{"formula": "O dangling bond with two Hf back bonds close to the interface of amorphous HfO₂ on monolayer MoS₂", "case": "1.2 Å into the amorphous HfO2 from interface 1, total charge 0, reaction: O-H + H′2 → O-H′ + HH′", "xc": "r2SCAN+rVV10", "remark": "one path at one site in one model; not checked against measurements", "forward energy barrier [eV]": 1.15, "reverse reaction barrier [eV]": 1.15, "energy of reaction (final minus initial state) [eV]": 0.00}
{"formula": "regular silicon-silicon bond near the interface of SiO₂ on Si₀.₇₅Ge₀.₂₅(001) biaxially strained to match silicon", "case": "1.5 Å into the Si0.75Ge0.25 from interface 1, total charge 0, reaction: Si-Si + H2O → Si-OH + H-Si", "xc": "r2SCAN+rVV10", "remark": "one path at one site in one model; a route with other bond changes is lower; HSE06 and r2SCAN have different tops; not checked against measurements", "forward energy barrier [eV]": 3.25, "reverse reaction barrier [eV]": 3.29}
{"formula": "a Ge dangling bond (backed by two Si and one Ge) near the interface of SiO2 on relaxed Si0.5Ge0.5(001)", "case": "0.5 Å into the Si0.5Ge0.5 from interface 2, total charge 0, reaction: Ge-H + H2O → Ge-OH + H2", "xc": "r2SCAN+rVV10", "remark": "one path at one site in one model; not checked against measurements", "forward energy barrier [eV]": 2.18}
{"formula": "an In dangling bond (backed by two As and two O) near the interface of Al2O3 on In-terminated InAs(001)", "case": "1.0 Å into the InAs from interface 1, the upper cation-terminated (001) face of InAs against Al2O3, total charge 0, reaction: In• + HF → In-F + H", "xc": "r²SCAN", "remark": "one path at one site in one model; the released atom ends up bonded, not free; an end point may not be fully relaxed; may include a change elsewhere in the stack; the path dips below its start; the reactants have a lower arrangement; a carrier stays in the bands, so the reacting atoms have another charge; not checked against measurements", "forward energy barrier [eV]": 0.30, "energy of reaction (final minus initial state) [eV]": -0.04}
{"formula": "O vacancy in the vicinity of the a-HfO₂/a-La₂O₃ interface", "case": "0.5 Å into the amorphous HfO2 from interface 1, total charge +1, reaction: H in the O vacancy → the vacancy + H on a nearby anion", "xc": "r²SCAN", "remark": "one path at one site in one model; not checked against measurements", "forward energy barrier [eV]": 2.74}
{"formula": "regular Hf-O bond near the interface of crystalline monoclinic HfO₂(001) on amorphous SiO₂", "case": "0.3 Å into the monoclinic HfO2 from interface 1, total charge 0, reaction: Hf-O + H2S → Hf-SH + H-O", "xc": "HISS", "remark": "one path at one site in one model; not checked against measurements", "forward energy barrier [eV]": 0.85, "reverse reaction barrier [eV]": 0.62, "energy of reaction (final minus initial state) [eV]": 0.23}
{"formula": "carbon dangling bond back-bonded to three silicon atoms near the interface of SiO₂ with the (11̄00) face of 4H-SiC", "case": "1.2 Å into the 4H-SiC from interface 2, total charge 0, reaction: C• + H2 → C-H + H", "xc": "RPBE", "remark": "one path at one site in one model; the same calculation in HSE06 missed its lab check", "forward energy barrier [eV]": 1.01, "reverse reaction barrier [eV]": 0.57, "energy of reaction (final minus initial state) [eV]": 0.44}
{"formula": "a regular Si-O bond near the interface of HfO2/SiO2 on Si(110)", "case": "1.0 Å into the amorphous SiO2 from interface 1, the upper (110) face of Si against SiO2, total charge 0, reaction: among the atoms of Si-O + H2O, a step that breaks O-H and forms O-H, O-Hf and Si-O", "xc": "r2SCAN+rVV10", "remark": "one path at one site in one model; a more direct path may be much lower; may include a change elsewhere in the stack; not checked against measurements", "forward energy barrier [eV]": 0.69, "reverse reaction barrier [eV]": 0.36}